Calculations on Pb6SnSe7 (R-3) with PBE yield a frequency of the lowest Γ-point optical mode (negative values denote imaginary frequencies) of 15.67 1/cm.
With PBE, we obtain for Cs2YAgF6 (Fm-3m) a frequency of the lowest Γ-point optical mode (negative values denote imaginary frequencies) of 17.09 1/cm, a relative permittivity εr (electronic contribution, averaged over directions) of 2.441, a static refractive index n(0) averaged over directions of 1.562 and a signed birefringence (nε − nω) of 0.000.
Calculations on rhombohedral elemental antimony (#166) (+0.75% biaxial strain in the (0001) plane) with WC yield a frequency of the lowest Γ-point optical mode (negative values denote imaginary frequencies) of 81.63 1/cm.
Calculations on a free-standing 2D crystal of zirconium(IV) telluride (ZrTe2) (+1.5% biaxial strain in its plane) with PET-OMAD-S (machine-learned potential) yield a frequency of the lowest Γ-point optical mode (negative values denote imaginary frequencies) of 98.31 1/cm.
With MACE-MPA-0 (machine-learned potential), we obtain for Mg2Co3Ni3C2 (#99) a frequency of the lowest Γ-point optical mode (negative values denote imaginary frequencies) of 94.53 1/cm.
Calculations on GaAlB2N4 (#160) with PBEsol yield a frequency of the lowest Γ-point optical mode (negative values denote imaginary frequencies) of 135.8 1/cm, a relative permittivity εr (electronic contribution, averaged over directions) of 5.119, a static refractive index n(0) averaged over directions of 2.263 and a signed birefringence (nε − nω) of 0.008.
With PBEsol, we obtain for Li6PBi (#187) (+0.75% biaxial strain in the (0001) plane) a frequency of the lowest Γ-point optical mode (negative values denote imaginary frequencies) of 78.07 1/cm.
With PBE, we obtain for ZrCoP (#216) a frequency of the lowest Γ-point optical mode (negative values denote imaginary frequencies) of 254.6 1/cm.
With PET-OMAD-S (machine-learned potential), we obtain for In4S5Se (#5) a frequency of the lowest Γ-point optical mode (negative values denote imaginary frequencies) of 56.03 1/cm.
Calculations on Cu2PtNiAl4 (#123) with MACE-MPA-0 (machine-learned potential) yield a frequency of the lowest Γ-point optical mode (negative values denote imaginary frequencies) of 65.69 1/cm.
Calculations on GeTi2O6 (C2) with PBE yield a frequency of the lowest Γ-point optical mode (negative values denote imaginary frequencies) of 75.08 1/cm, a relative permittivity εr (electronic contribution, averaged over directions) of 3.342 and a static refractive index n(0) averaged over directions of 1.828.
Calculations on InGa3Te2Se2 (#156) with LDA yield a frequency of the lowest Γ-point optical mode (negative values denote imaginary frequencies) of 19.05 1/cm.
Calculations on palladium diphosphide (PdP2) (#15) (+1.5% biaxial strain in the (001) plane) with PBEsol yield a frequency of the lowest Γ-point optical mode (negative values denote imaginary frequencies) of 122.5 1/cm.
With GFN1-xTB (tight binding), we obtain for Al8P5As3 (Pm) a frequency of the lowest Γ-point optical mode (negative values denote imaginary frequencies) of 63.42 1/cm.
With MACE-MPA-0 (machine-learned potential), we obtain for AgCuAl4 (#97) a frequency of the lowest Γ-point optical mode (negative values denote imaginary frequencies) of 96.03 1/cm.
Calculations on InGaAlN3 (P3m1) with PBEsol yield a frequency of the lowest Γ-point optical mode (negative values denote imaginary frequencies) of 86.98 1/cm.
With GFN1-xTB (tight binding), we obtain for GaAlP2 (P3m1) (at 6 GPa) a frequency of the lowest Γ-point optical mode (negative values denote imaginary frequencies) of 60.35 1/cm.
Calculations on Cd2AsF (P-6m2) with AM05 yield a frequency of the lowest Γ-point optical mode (negative values denote imaginary frequencies) of -27.23 1/cm.
With PBE+D3(BJ), we obtain for 2H-tungsten(IV) selenide (#194) (at 6 GPa) a frequency of the lowest Γ-point optical mode (negative values denote imaginary frequencies) of 39.96 1/cm.
Calculations on MgZnO2 (#160) (+2.4% biaxial strain in the (0001) plane, other dimensions held) with PBEsol yield a frequency of the lowest Γ-point optical mode (negative values denote imaginary frequencies) of 76.12 1/cm, a relative permittivity εr (electronic contribution, averaged over directions) of 4.016 and a static refractive index n(0) averaged over directions of 2.004.
With PET-OMat-S (machine-learned potential), we obtain for NbRuCo2 (#25) a frequency of the lowest Γ-point optical mode (negative values denote imaginary frequencies) of 101.4 1/cm.
Calculations on D022 tantalum trialuminide (#139) with PBEsol yield a frequency of the lowest Γ-point optical mode (negative values denote imaginary frequencies) of 162.8 1/cm.
Calculations on Al2NP (#156) (-1.5% biaxial strain in the (10-10) plane) with PBE yield a frequency of the lowest Γ-point optical mode (negative values denote imaginary frequencies) of 142.7 1/cm.
With vdW-DF2, we obtain for PdCd3 (#221) (-3% uniaxial strain along [001]) a frequency of the lowest Γ-point optical mode (negative values denote imaginary frequencies) of 57.52 1/cm.
Calculations on Pb2TeS (#123) with PBE yield a frequency of the lowest Γ-point optical mode (negative values denote imaginary frequencies) of -85.86 1/cm.
With SevenNet-l3i5 (machine-learned potential), we obtain for SrBaPb2S6 (#121) a frequency of the lowest Γ-point optical mode (negative values denote imaginary frequencies) of -85.03 1/cm.
Calculations on magnesium metasilicate (MgSiO3) (#161) (-2.4% uniaxial strain along [1-100], other dimensions held) with PBEsol yield a frequency of the lowest Γ-point optical mode (negative values denote imaginary frequencies) of 277.4 1/cm.
With PET-MAD-S 1.6 (machine-learned potential), we obtain for Ag4AsH (#166) a frequency of the lowest Γ-point optical mode (negative values denote imaginary frequencies) of -522.3 1/cm.
With PET-OMat-S (machine-learned potential), we obtain for HP3-silicon(IV) sulfide (-0.75% biaxial strain in the (001) plane) a frequency of the lowest Γ-point optical mode (negative values denote imaginary frequencies) of 108.9 1/cm.
Calculations on Al2PAs (#115) with PBEsol yield a frequency of the lowest Γ-point optical mode (negative values denote imaginary frequencies) of 113.3 1/cm.
Calculations on a free-standing 2D crystal of SnGeSe2 (+1% uniaxial strain along a shortest lattice vector) with PBE yield a frequency of the lowest Γ-point optical mode (negative values denote imaginary frequencies) of 58.96 1/cm.
Calculations on InGaSb2 (#166) with PET-MAD-S 1.6 (machine-learned potential) yield a frequency of the lowest Γ-point optical mode (negative values denote imaginary frequencies) of 60.47 1/cm.